formula, symmetry, method, "birefringence at 589 nm, if that lies below the direct gap", "refractive index at 589 nm, if that lies below the direct gap"
tungsten disulphide, P63/mmc, "r2SCAN with independent particles and HSE06's gap, at 589 nm", 0.992, 3.86
CaLaZnNbN4, I-4, "r2SCAN with independent particles and HSE06's gap, at 589 nm", 0.229, 2.72
Ga2Se5, I4/m, "r2SCAN with independent particles and HSE06's gap, at 589 nm", 1.229, 3.84
mercurous molybdate, P21/c, "r2SCAN with independent particles and HSE06's gap, at 589 nm", 0.274, 2.22
RbBaTiNbO6, P4mm, "r2SCAN+rVV10 with independent particles and HSE06's gap, at 589 nm", 0.110, 2.32
LiTiMoO4, P4122, "r2SCAN+U with independent particles and r2SCAN+U's gap, at 589 nm", 0.010, 2.52
LuBi3O6, Ia-3, "r2SCAN with independent particles and HSE06's gap, at 589 nm", 0.000, 2.48
rock-salt CsH, Fm-3m, "r2SCAN with independent particles and HSE06's gap, at 589 nm", 0.000, 1.74
Mg2AsI6Br, P-3, "r2SCAN with independent particles and HSE06's gap, at 589 nm", 0.160, 2.02
aluminum antimonate, P2/c, "r2SCAN with independent particles and G0W0's gap, at 589 nm", 0.041, 1.85
LiCa3Mg5P5S, P3m1, "r2SCAN with independent particles and G0W0's gap, at 589 nm", 0.029, 2.58
francium hydride, P63/mmc, "r2SCAN with independent particles and HSE06's gap, at 589 nm", 0.019, 1.73
Ga2SnS3, P3m1, "r2SCAN+rVV10 with independent particles and HSE06's gap, at 589 nm", 0.164, 2.79
Mg2AsI3Br4, P-3, "r2SCAN with independent particles and HSE06's gap, at 589 nm", 0.170, 2.04
TaW5ReS22, P1, "r2SCAN with independent particles and HSE06's gap, at 589 nm", 0.863, 3.22
Na2LaTcO6, P21, "r2SCAN with independent particles and HSE06's gap, at 589 nm", 0.262, 2.48
CaNb2O4, Pbcm, "r2SCAN+rVV10 with independent particles and HSE06's gap, at 589 nm", 1.270, 3.10
Mg3As2I12, P-3, "r2SCAN with independent particles and HSE06's gap, at 589 nm", 0.186, 2.24
LiNbO2, P63/mmc, "r2SCAN+rVV10 with independent particles and HSE06's gap, at 589 nm", 1.347, 3.13
fergusonite lanthanum niobate, -, "r2SCAN with independent particles and HSE06's gap, at 589 nm", 0.089, 2.12
Ba4SrSn5O15, P4/mmm, "r2SCAN+rVV10 with independent particles and HSE06's gap, at 589 nm", 0.000, 2.03
ZnAl2Se3, P3m1, "r2SCAN with independent particles and HSE06's gap, at 589 nm", 0.239, 2.82
ordered BeGe0.5Si0.5N2, I-4, "r2SCAN with independent particles and HSE06's gap, at 589 nm", 0.000, 2.14
Pb4Lu2O7, Iba2, "r2SCAN with independent particles and HSE06's gap, at 589 nm", 0.021, 2.34